crystal & space group & method & bulk elastic modulus [GPa] \\
\hline
Ca4SnGeTe6 & C2/m & MACE-MPA-0 (machine-learned potential) & 40 \\
Ti2Fe3Pt4 & C2/m & PBEsol & 218 \\
AuGaSe2 & P42/m & PBEsol & 9 \\
HfPdSi & P-62m & PET-OMat-S (machine-learned potential) & 160 \\
Mg2S5Se3Ta4 & Pm & PET-MAD-S 1.6+D3(BJ) (machine-learned potential) & 83 \\
C4Hf8N & R-3m & PET-MAD-S 1.6 (machine-learned potential) & 147 \\
MoNbZr & Imma & PBEsol & 175 \\
K5H4F & Immm & PBEsol & 17 \\
Hf3Ti2C2N3 & Imm2 & PBEsol & 269 \\
PtTi5 & P2/m & PET-OMAD-S (machine-learned potential) & 121 \\
YScIrZn & F-43m & PET-OMAD-S (machine-learned potential) & 111 \\
La2AgP2O & C2/m & MACE-MPA-0 (machine-learned potential) & 76 \\
Fe6Ti7 & R-3m & SevenNet-0 (machine-learned potential) & 121 \\
ordered Al0.75Ga0.25As & P-43m & PET-MAD-S 1.6 (machine-learned potential) & 67 \\
C14N2H6SeS & P1 & PET-OMat-S+D3(BJ) (machine-learned potential) & 35 \\
SrMg2PtGa & I4mm & PBEsol & 54 \\
Ni9Ti2Y & R-3m & r2SCAN & 186 \\
Au3Nb2 & I4/mmm & r2SCAN & 179 \\
Cu2Pd7 & C2/m & EAM (force field) & 180 \\
MgTaTi & P4/nmm & MACE-MPA-0 (machine-learned potential) & 72 \\
AsAu2RbS4 & I222 & GAM & 16 \\
O6ScV3 & R3 & PET-OMat-S (machine-learned potential) & 190 \\
FeNV3 & Cmcm & PBEsol & 264 \\
In3Ga2Sb5 & I-4m2 & PBEsol & 46 \\
Al6FeGe2 & P-62m & PET-OMat-S (machine-learned potential) & 79 \\
Pd5Zn2Al & I4/mmm & PET-OMat-S (machine-learned potential) & 150 \\
Ba2Cu6P3 & P-62m & SevenNet-0 (machine-learned potential) & 39 \\
Ag2AuC6Na3 & C2/m & r2SCAN & 45 \\
La2O5Te2Zr2 & I4/mmm & PBEsol & 79 \\
zinc-blende MnSe & F-43m & r2SCAN & 57 \\
Au2PdZn2 & R-3m & PBEsol & 154 \\
Fe2Mn2Ni5Pd & Pmmm & SevenNet-l3i5 (machine-learned potential) & 170 \\